First-principles data

Compound & System & Method & Remark & Ead (negative values indicate attraction to the surface) [eV] \\
\hline
HfI₄/α-cristobalite SiO₂(101), single-silanol density 4.9 nm⁻² & intact molecule, surface coverage 0.61 nm^-2 & rev-vdW-DF2//r2SCAN+rVV10 & the same calculation in r2SCAN+rVV10 missed its lab check & -0.86 \\